First-principles data

Compound; Symmetry; System; Functional; Remark; Result
zinc-blende indium phosphide; No. 216; substitutional silicon impurity at the indium site, charge +1, atom: P with 1 Si at 2.30 Å and 3 In at 2.62 to 2.63 Å, 2.3 Å from the defect; HSE06 ΔSCF on r2SCAN geometries; "such values missed their lab check, which had only other elements; one k-point can split like atoms by about 0.3 eV"; change in phosphorus 2p binding energy from its perfect-crystal value 0.68 eV
wurtzite GaN; P63mc; Ge on N's site, net spin 2 μB at charge +3 and 3 μB at charge +2; HSE06 + one-dimensional multiphonon theory; "one charge is never the lowest (negative U); the same atoms are lower as another defect; the spin is unsure; a lower electronic state was found; the carrier changes its orbital on the way; one vibration describes it poorly; from an extrapolated curve; other routes probably dominate; depends on where the coupling is taken; such values missed their lab check badly, and real capture can be far faster"; "direct multiphonon electron capture cross-section at 300 K, charge state +3 6e-15 cm²; direct multiphonon electron capture cross-section at 150 K, charge state +3 4.9e-15 cm²; direct multiphonon electron capture cross-section at 450 K, charge state +3 8.4e-15 cm²; C_n (300 K, direct multiphonon capture, defect charge q = +3 before capture) 1.6e-07 cm³/s; E_a of the electron capture cross section around 300 K, defect initially in charge state +3 0.02 eV"
surface-hydroxylated m-ZrO2(-111) (4.5 OH_br/nm²); -; "F atom (bonded to Zr of the surface; accepting an H bond from O; one of 2 alike) of reacted F2 (split into 2 × F (on Zr)), coverage 0.75 per nm²"; PBEsol ΔSCF on r2SCAN+rVV10 geometries; "not checked against measurements; other products may be lower"; F 1s binding energy minus that of F bonded to F in gaseous F2 -8.30 eV
gaseous PbO2⁻; -; doublet, anion of: lead dioxide; ωB97X-D3(BJ); -; "Hirshfeld charge on Pb 0.12 e; Hirshfeld q_min(O) -0.67 e; most positive Hirshfeld charge on a single O atom -0.45 e; Hirshfeld spin on Pb 0.02; minimum O atomic spin population (Hirshfeld) 0.04; max. Hirshfeld spin on any one O atom 0.94"
indium gallium zinc oxide; No. 160; substitutional aluminum impurity at the gallium site, ordered model, neutral; HSE06; -; "on-site spring constant k_min of aluminum in the most compliant direction 15.5 eV/Å²; on-site IFC of Al (intermediate axis) 22.4 eV/Å²; largest eigenvalue of the on-site force-constant matrix of Al 22.4 eV/Å²"
amorphous SiOCN with 11% H (modelled as Si40O40N18C10H14); -; reaction Si-N + H2 → Si-H + H-N of one molecule with one Si-N bond, at one 1.71 Å bond picked as typical, with the attacked Si bonded to 1 O and 3 N, and the leaving N to 3 Si at angles of 117° and 135° to the bond; transition-state theory on r2SCAN+rVV10; "not checked against measurements; the glass is a bond-switching model; may be several orders of magnitude too high; the attacked bond doesn't fully break; a higher saddle may lie on the way; no tunnelling or back reaction"; "log10 of the rate constant in s⁻¹ from the pre-reaction complex at 25 °C -7.7; log10 of the reaction rate per bond in s⁻¹ at 25 °C, in equilibrium with the gas at 1 bar -41.3"
third transition state in the aqueous cleavage of the Si-N bond of Si(NH2)3-NHSiH3 (a cluster model of silicon nitride) by water (helped by H2PO4⁻); -; "3 further explicit waters, etchant at 1 mol/L, associative path; at this point: H transfer"; B3LYP-D4/C-PCM; -; "r(Si–N_leaving) 1.882 Å; magnitude of the imaginary frequency ν‡ 705 1/cm"
fcc Rh(111) under a thin melt-quenched Ru layer; -; layer of 32 atoms per nm², mean of 2 samples, 100 Å² surface cell; r2SCAN + Boltzmann transport; "this method missed its lab check; a learned potential made the layer; so thin a layer can crystallize, which makes the result depend on the cell"; "drift-momentum loss fraction 1 − p on electron scattering (specular = 0) 0.570; Δρ·d per surface, thick-film limit 2.96 μΩ cm nm"